Computed values

At the r2SCAN + T-matrix and Boltzmann transport level, Cr on Ga's site in β-Ga2O3 [C2/m] (octahedral Ga site, charge +1, 2 unpaired electrons, no free-carrier scattering, 1e20 defects/cm³) (remark: this method missed its lab check on dopants that give free carriers; the defect's scattering is probably a little low; leaves out scattering by the defect's spin or reorientation; the change in the bonds probably reaches beyond the atoms calculated; the longest shear waves are probably too slow) shows an average rate of phonon scattering by defects at 1 THz from bond-stiffness changes alone of 0.38 ns⁻¹. According to PBEsol (partly with r2SCAN force constants) + T-matrix and Boltzmann transport, Si_Zn in zinc selenide (ZnSe) (charge +2, no free-carrier scattering, 1e20 defects/cm³) (remark: the same calculation in r2SCAN missed its lab check on dopants that give free carriers; the defect's scattering is probably a little low) has an average rate of phonon scattering by defects at 0.5 THz from bond-stiffness changes alone of 0.024 ns⁻¹, an average rate of phonon scattering by defects at 1 THz from bond-stiffness changes alone of 0.50 ns⁻¹, an average rate of phonon scattering by defects at 1.5 THz from bond-stiffness changes alone of 12 ns⁻¹, an average rate of phonon scattering by defects at 2 THz from bond-stiffness changes alone of 64 ns⁻¹ and an average rate of phonon scattering by defects at 3 THz from bond-stiffness changes alone of 50 ns⁻¹. At the PBEsol (partly with r2SCAN force constants) + T-matrix and Boltzmann transport level, interstitial Si in AlSb [F-43m] (charge +2, no free-carrier scattering, 1e20 defects/cm³) (remark: the same calculation in r2SCAN missed its lab check on dopants that give free carriers; the defect's scattering is probably a little low) shows an average rate of phonon scattering by defects at 0.5 THz from bond-stiffness changes alone of 0.056 ns⁻¹, an average rate of phonon scattering by defects at 1 THz from bond-stiffness changes alone of 1.8 ns⁻¹, an average rate of phonon scattering by defects at 1.5 THz from bond-stiffness changes alone of 63 ns⁻¹, an average rate of phonon scattering by defects at 2 THz from bond-stiffness changes alone of 55 ns⁻¹ and an average rate of phonon scattering by defects at 3 THz from bond-stiffness changes alone of 46 ns⁻¹. According to HSE06 (partly with r2SCAN force constants) + T-matrix and Boltzmann transport, Cr_Zn in zinc oxide (ZnO) (charge +1, 3 unpaired electrons, no free-carrier scattering, 1e20 defects/cm³) (remark: the same calculation in r2SCAN missed its lab check on dopants that give free carriers; the defect's scattering is probably a little low; leaves out scattering by the defect's spin or reorientation; the longest shear waves are probably too slow) has an average rate of phonon scattering by defects at 0.5 THz from bond-stiffness changes alone of 0.095 ns⁻¹ and an average rate of phonon scattering by defects at 1 THz from bond-stiffness changes alone of 1.5 ns⁻¹. According to PBEsol (partly with r2SCAN force constants) + T-matrix and Boltzmann transport, Pb on In's site in zinc-blende InAs [F-43m] (charge +1, no free-carrier scattering, 1e20 defects/cm³) (remark: the same calculation in r2SCAN missed its lab check on dopants that give free carriers; the defect's scattering is probably a little low; the host's gap nearly or wholly closes in this functional) has an average rate of phonon scattering by defects at 0.5 THz from bond-stiffness changes alone of 0.0054 ns⁻¹, an average rate of phonon scattering by defects at 1 THz from bond-stiffness changes alone of 0.33 ns⁻¹, an average rate of phonon scattering by defects at 1.5 THz from bond-stiffness changes alone of 15 ns⁻¹ and an average rate of phonon scattering by defects at 2 THz from bond-stiffness changes alone of 6.1 ns⁻¹. At the HSE06 (partly with r2SCAN force constants) + T-matrix and Boltzmann transport level, Zr on Zn's site in ZnInGaO4 [R3m] (ordered model, charge +2, no free-carrier scattering, 1e20 defects/cm³) (remark: the same calculation in r2SCAN missed its lab check on dopants that give free carriers; the defect's scattering is probably a little low; the real, disordered material conducts heat much less well) shows an average rate of phonon scattering by defects at 0.5 THz from bond-stiffness changes alone of 0.011 ns⁻¹ and an average rate of phonon scattering by defects at 1.5 THz from bond-stiffness changes alone of 1.3 ns⁻¹. According to HSE06 (partly with r2SCAN force constants) + T-matrix and Boltzmann transport, B_i in gallium arsenide (GaAs) (charge -1, no free-carrier scattering, 1e20 defects/cm³) (remark: the same calculation in r2SCAN missed its lab check on dopants that give free carriers; the defect's scattering is probably a little low; from a small supercell, whose images affect the defect strongly) has an average rate of phonon scattering by defects at 0.5 THz from bond-stiffness changes alone of 0.23 ns⁻¹, an average rate of phonon scattering by defects at 1 THz from bond-stiffness changes alone of 6.1 ns⁻¹, an average rate of phonon scattering by defects at 1.5 THz from bond-stiffness changes alone of 72 ns⁻¹, an average rate of phonon scattering by defects at 2 THz from bond-stiffness changes alone of 110 ns⁻¹, an average rate of phonon scattering by defects at 3 THz from bond-stiffness changes alone of 120 ns⁻¹ and an average rate of phonon scattering by defects at 4 THz from bond-stiffness changes alone of 100 ns⁻¹. At the r2SCAN + T-matrix and Boltzmann transport level, Li_In in bixbyite indium oxide [Ia-3] (C2-symmetric In site, charge +1, 1 unpaired electron, no free-carrier scattering, 1e20 defects/cm³) (remark: this method missed its lab check on dopants that give free carriers; the defect's scattering is probably a little low; leaves out scattering by the defect's spin or reorientation; rough, as an atom is too loosely held to be harmonic) shows an average rate of phonon scattering by defects at 0.5 THz from bond-stiffness changes alone of 0.22 ns⁻¹, an average rate of phonon scattering by defects at 1 THz from bond-stiffness changes alone of 4.4 ns⁻¹, an average rate of phonon scattering by defects at 1.5 THz from bond-stiffness changes alone of 89 ns⁻¹, an average rate of phonon scattering by defects at 2 THz from bond-stiffness changes alone of 100 ns⁻¹, an average rate of phonon scattering by defects at 3 THz from bond-stiffness changes alone of 120 ns⁻¹ and an average rate of phonon scattering by defects at 4 THz from bond-stiffness changes alone of 120 ns⁻¹.